Calculated properties

| Formula | Symmetry | Case | Method | Remark | Result |
|---|---|---|---|---|---|
| WAl4 | I4/m | - | r²SCAN | - | density of states N(E) averaged over approximately EF ± 0.2 eV 0.469 states/eV per atom; directionally averaged bare plasma frequency 3.451 eV; intraband plasma frequency ωp (E ∥ ab) 3.385 eV; ωp ∥ c 3.580 eV; direction-averaged resistivity scaling figure of merit (ρ0λ) 17.08 10⁻¹⁶ Ω m²; in-plane ρλ product 17.18 10⁻¹⁶ Ω m² |
| MoCo2B2 | I4/mmm | on the lattice of NbCo2B2 | WC | - | density of states N(E) averaged over approximately EF ± 0.2 eV 0.680 states/eV per atom |
| SrAuAs | P-6m2 | on the lattice of SrAuP | r²SCAN | - | density of states N(E) averaged over approximately EF ± 0.2 eV 0.254 states/eV per atom; mean carrier speed at the Fermi energy 4.171 10⁵ m/s |
| YRh2NiB | P4/mmm | - | r²SCAN | - | density of states N(E) averaged over approximately EF ± 0.2 eV 0.063 states/eV per atom; directionally averaged bare plasma frequency 1.967 eV; intraband plasma frequency ωp (E ∥ ab) 2.169 eV; ωp ∥ c 1.486 eV; direction-averaged resistivity scaling figure of merit (ρ0λ) 83.96 10⁻¹⁶ Ω m²; in-plane ρλ product 70.48 10⁻¹⁶ Ω m² |
| V4LiCuC2 | P-6m2 | on the lattice of V4AuCuC2 | r²SCAN | doubtful: the average over energy may be far from the value at the Fermi level itself, and can even change the other way | density of states N(E) averaged over approximately EF ± 0.2 eV 0.763 states/eV per atom |
| Ta5Sn | Cmmm | - | HSE06 | - | density of states N(E) averaged over approximately EF ± 0.2 eV 0.458 states/eV per atom; GH 81.56 GPa; Young's modulus E in the Hill approximation 215.0 GPa; Voigt-Reuss-Hill Poisson ratio ν_VRH 0.318; vL (polycrystal) 4.464 km s⁻¹; polycrystalline transverse sound velocity 2.305 km s⁻¹ |
| RuAu | P4/nmm | - | WC | - | density of states N(E) averaged over approximately EF ± 0.2 eV 0.827 states/eV per atom; mean carrier speed at the Fermi energy 4.098 10⁵ m/s |
| MnPd2Pb | Fm-3m | +2.4% biaxial strain in the (001) plane | HSE06 | - | density of states N(E) averaged over approximately EF ± 0.2 eV 0.353 states/eV per atom; DOS spin polarization near EF -1.65 %; maximum local spin moment 4.580 μ_B; average in-plane stress (tensile positive) 1.805 GPa |